Calculated properties

formula	symmetry	functional	result
CdZnGa4O8	F-43m	SevenNet-l3i5 (machine-learned potential)	Hill shear modulus 57.25 GPa; Young's modulus E in the Hill approximation 153.8 GPa; elastic constant C11 207.4 GPa; elastic constant C12 141.6 GPa; elastic constant C44 82.92 GPa; VRH Poisson's ratio 0.343
CaHgOS	P63mc	LDA	cell volume per atom 19.0 Å³ per atom
Pt4GeSi3	R3m	LDA	cell volume per atom 14.8 Å³ per atom
GaCrO3	R3c	PBE+U	total magnetic moment per atom 0.60 μB per atom